We ran r2SCAN+U on AcCrO4 (actinium chromium oxide) (I41/amd, tetragonal) and found that its net magnetization is 0.00 Bohr magnetons per atom.
We ran r2SCAN on Cr3GeC2 (P63/mmc, hexagonal) and found that its 3d-projected local density of states at the Fermi level per eV per chromium atom is 0.95, its 4s-projected local density of states at the Fermi level per eV per germanium atom is 0.036, its 4p-projected local density of states at the Fermi level per eV per germanium atom is 0.38 and its 2p-projected local density of states at the Fermi level per eV per carbon atom is 0.25.
We ran r2SCAN on Sc3MnAl3Ge2 (scandium manganese aluminum germanide) (P-62m, hexagonal) and found that its elastic modulus c11 is 181 GPa, its elastic modulus c12 is 40.4 GPa, its elastic modulus c13 is 69.1 GPa, its elastic modulus c33 is 166 GPa and its elastic modulus c44 is 93.0 GPa.
We ran HSE06 on Be4H7Br (Pmn21, orthorhombic) and found that its calculated bandgap is 6.43 eV.
When Cs2U2PuTe6 (cesium uranium plutonium telluride) (C2/m, monoclinic) is calculated with r2SCAN+rVV10, the electron density-of-states effective mass is 3.9 m₀, the effective density of states in the conduction band at 300 K is 1.9e+20 cm⁻³, the energy of the next same-spin conduction band above the lowest conduction band is 0.20 eV, the separation between the spin-up and spin-down conduction band minima is 1.22 eV, the hole eff. mass is 3.8 m₀ and the DOS effective mass m*_DOS (holes) is 6.7 m₀.
We ran r2SCAN on KBaPb4 intermetallic (F-43m, cubic) and found that its Drude plasma frequency is 6.31 eV, its vF,rms is 10.4 ×10⁵ m/s and its electrical resistivity times electron MFP is 13.3 ×10⁻¹⁶ Ω m².
We ran r2SCAN on BaRhIn5 intermetallic (P4/mmm, tetragonal) and found that its n(Ba 5p) per atom summed over filled states is 5.9, its centroid of the occupied Ba 5p PDOS (EF = 0) is -13.16 eV, its n(Rh 4d) per atom summed over filled states is 8.5, its centroid of the occupied Rh 4d PDOS (EF = 0) is -2.15 eV, its n(In 5s) per atom summed over filled states is 1.3 and its centroid of the occupied In 5s PDOS (EF = 0) is -5.13 eV.
We ran r2SCAN on BaPdNp2S4 (barium palladium neptunium sulfide) (Cmcm, orthorhombic) and found that its Vzz at the Ba nucleus is 6.21 ×10²¹ V/m², its electric field gradient asymmetry η at the barium nucleus is 0.27, its magnitude of e²qQ/h at the Ba site is 35.5 MHz and its highest Ba NQR frequency is 17.9 MHz.